Simulation summary

gaseous Mo(CO)4(PH3)⁻, doublet, anion of: tetracarbonyl(phosphine)molybdenum by ωB97X-D3(BJ) => shortest Mo–C bond length (central atom to ligand) 1.927 Å, largest Mo–C separation between centre and ligand 2.023 Å, molybdenum–phosphorus distance 2.415 Å, C-Mo-C bond angle (min.) 91 deg, largest ∠C–Mo–C 165 deg, narrowest C–Mo–P angle 88 deg
gaseous Mo(EtCp)H2, name: (ethylcyclopentadienyl)dihydridomolybdenum by ωB97X-D3(BJ) => shortest Mo–C bond length (central atom to ligand) 2.283 Å, largest Mo–C separation between centre and ligand 2.388 Å, Mo–H distance (center to ligand) 1.750 Å, smallest EtCp-Mo-H angle 127 degrees, largest EtCp-Mo-H angle 128 degrees, θ(H–Mo–H) 94 deg
gaseous MoMe6⁺, doublet, in loosely held pieces, cation of: hexamethylmolybdenum by ωB97X-D3(BJ) => Mo-C distance (min.) 2.013 Å
gaseous Mo(CH2CHCH2)4 by PBE0-D3(BJ) => d$_{min}$(Mo-C), centre to ligand 2.292 Å, d$_{max}$(Mo-C), central Mo to ligand C 2.356 Å, Knizia IAO charge on the central Mo atom 0.91 e, Bader charge of the central Mo atom 1.39 e
gaseous Mo(EtCp), name: (ethylcyclopentadienyl)molybdenum by ωB97X-D3(BJ) => shortest Mo–C bond length (central atom to ligand) 2.324 Å, largest Mo–C separation between centre and ligand 2.565 Å
gaseous Mo(allyl), name: (allyl)molybdenum by ωB97X-D3(BJ) => shortest Mo–C bond length (central atom to ligand) 2.064 Å, largest Mo–C separation between centre and ligand 2.139 Å
gaseous Mo(EtCp)(CO)(NO)⁻, doublet, anion of: carbonyl(ethylcyclopentadienyl)(nitrosyl)molybdenum by ωB97X-D3(BJ) => shortest Mo–C bond length (central atom to ligand) 1.930 Å, largest Mo–C separation between centre and ligand 2.412 Å, molybdenum–nitrogen distance 1.779 Å, C-Mo-EtCp angle 122 degrees, C–Mo–N valence angle 91 deg, EtCp-Mo-N angle 145 degrees
gaseous Mo(allyl)(CO)⁻, triplet, anion of: (allyl)(carbonyl)molybdenum by ωB97X-D3(BJ) (remark: a ground state's spin is unsure) => shortest Mo–C bond length (central atom to ligand) 1.859 Å, largest Mo–C separation between centre and ligand 2.193 Å, C-Mo-allyl angle 90 degrees
gaseous Mo(iPrCp)⁻, septet, anion of: (isopropylcyclopentadienyl)molybdenum by ωB97X-D3(BJ) => shortest Mo–C bond length (central atom to ligand) 2.564 Å, largest Mo–C separation between centre and ligand 2.575 Å
gaseous MoCp2Br2⁻, doublet, in loosely held pieces, anion of: dibromobis(cyclopentadienyl)molybdenum by ωB97X-D3(BJ) => Mo-C distance (min.) 2.256 Å, Mo-Br distance (min.) 2.585 Å
gaseous Mo(CO)5(PMe3)⁺, doublet, cation of: pentacarbonyl(trimethylphosphine)molybdenum by ωB97X-D3(BJ) => shortest Mo–C bond length (central atom to ligand) 2.092 Å, largest Mo–C separation between centre and ligand 2.114 Å, molybdenum–phosphorus distance 2.509 Å, C-Mo-C bond angle (min.) 84 deg, largest ∠C–Mo–C 177 deg, narrowest C–Mo–P angle 87 deg
gaseous Mo(cod), name: (1,5-cyclooctadiene)molybdenum by ωB97X-D3(BJ) => shortest Mo–C bond length (central atom to ligand) 2.087 Å, largest Mo–C separation between centre and ligand 2.096 Å
gaseous Mo(CO)4(PMe3)⁺, doublet, cation of: tetracarbonyl(trimethylphosphine)molybdenum by ωB97X-D3(BJ) => shortest Mo–C bond length (central atom to ligand) 1.994 Å, largest Mo–C separation between centre and ligand 2.123 Å, molybdenum–phosphorus distance 2.495 Å, C-Mo-C bond angle (min.) 90 deg, largest ∠C–Mo–C 177 deg, narrowest C–Mo–P angle 85 deg
gaseous Mo(CO)4(N2), name: tetracarbonyl(dinitrogen)molybdenum by ωB97X-D3(BJ) => shortest Mo–C bond length (central atom to ligand) 1.926 Å, largest Mo–C separation between centre and ligand 2.051 Å, Mo–N distance (center to ligand) 2.171 Å, C-Mo-C bond angle (min.) 88 deg, largest ∠C–Mo–C 174 deg, narrowest C–Mo–N angle 92 deg
gaseous Mo(C4H6)(CO)⁻, doublet, anion of: (butadiene)(carbonyl)molybdenum by ωB97X-D3(BJ) (remark: a ground state's spin is unsure) => shortest Mo–C bond length (central atom to ligand) 1.871 Å, largest Mo–C separation between centre and ligand 2.239 Å, C-Mo-C4H6 angle 103 degrees
gaseous Mo(C2H4)(CO)⁻, doublet, anion of: carbonyl(ethylene)molybdenum by ωB97X-D3(BJ) (remark: a ground state's spin is unsure) => shortest Mo–C bond length (central atom to ligand) 1.822 Å, largest Mo–C separation between centre and ligand 2.106 Å, C-Mo-C2H4 angle 94 degrees
gaseous Mo(C2H4)(CO)5, name: pentacarbonyl(ethylene)molybdenum by ωB97X-D3(BJ) => shortest Mo–C bond length (central atom to ligand) 2.011 Å, largest Mo–C separation between centre and ligand 2.399 Å, C-Mo-C bond angle (min.) 86 deg, largest ∠C–Mo–C 177 deg, smallest C-Mo-C2H4 angle 89 degrees, largest C-Mo-C2H4 angle 180 degrees
gaseous Mo(PhEt)2, PhEt: ethylbenzene by PBE0-D3(BJ) => shortest center-to-ligand Mo-C distance 2.261 Å, longest center-to-ligand Mo-C distance 2.272 Å, IAO net atomic charge on the central molybdenum atom 0.37 e, QTAIM charge on the central Mo 0.95 e
gaseous MoCpF⁺, quartet, cation of: (cyclopentadienyl)fluoromolybdenum by ωB97X-D3(BJ) => shortest Mo–C bond length (central atom to ligand) 2.282 Å, largest Mo–C separation between centre and ligand 2.289 Å, molybdenum–fluorine distance 1.852 Å, Cg–Mo–F angle (Cg = Cp ring centroid) 178 deg
gaseous MoCpCl(CO)3⁻, doublet, anion of: tricarbonylchloro(cyclopentadienyl)molybdenum by ωB97X-D3(BJ) => shortest Mo–C bond length (central atom to ligand) 1.929 Å, largest Mo–C separation between centre and ligand 2.498 Å, molybdenum–chlorine distance 2.785 Å, C-Mo-C bond angle (min.) 83 deg, largest ∠C–Mo–C 96 deg, narrowest C–Mo–Cl angle 76 deg
gaseous MoCp2Br, name: bromobis(cyclopentadienyl)molybdenum by ωB97X-D3(BJ) => shortest Mo–C bond length (central atom to ligand) 2.245 Å, largest Mo–C separation between centre and ligand 2.315 Å, molybdenum–bromine distance 2.549 Å, Br–Mo–Cp(centroid) 108 deg, angle between the Mo–Cp centroid vectors 144 deg
gaseous MoCp(allyl)⁺, quartet, cation of: (allyl)(cyclopentadienyl)molybdenum by ωB97X-D3(BJ) (remark: a ground state's spin is unsure) => shortest Mo–C bond length (central atom to ligand) 2.241 Å, largest Mo–C separation between centre and ligand 2.336 Å, Cp-Mo-allyl angle 153 degrees
gaseous Mo(C6H6)(CO)3⁻, doublet, anion of: (benzene)tricarbonylmolybdenum by ωB97X-D3(BJ) => shortest Mo–C bond length (central atom to ligand) 1.934 Å, largest Mo–C separation between centre and ligand 2.736 Å, C-Mo-C bond angle (min.) 85 deg, largest ∠C–Mo–C 89 deg, smallest C-Mo-C6H6 angle 119 degrees, largest C-Mo-C6H6 angle 130 degrees
gaseous MoCp(NH2)2⁻, triplet, anion of: diamido(cyclopentadienyl)molybdenum by ωB97X-D3(BJ) (remark: a ground state's spin is unsure) => shortest Mo–C bond length (central atom to ligand) 2.303 Å, largest Mo–C separation between centre and ligand 2.399 Å, Mo–N distance (center to ligand) 2.051 Å, Cg–Mo–N angle (Cg = Cp ring centroid) 136 deg, θ(N–Mo–N) 88 deg